Calculated properties

conversion of MoI4(g) + 2 H2(g) into elemental Mo(s) + 4 HI(g)
functional: ωB97M-V with measured sublimation enthalpies
remark: this method missed its lab check
ΔHr at 298 K: -0.38 eV

reaction RhCp(CO)2(g) + 5/2 N2O(g) → Rh(s) + 3/4 CpH(g) + CO2(g) + 9/4 CO(g) + 5/2 N2(g) + 1/4 H2O(g)
functional: CCSD(T) with measured sublimation enthalpies
ΔHr at 298 K: -6.84 eV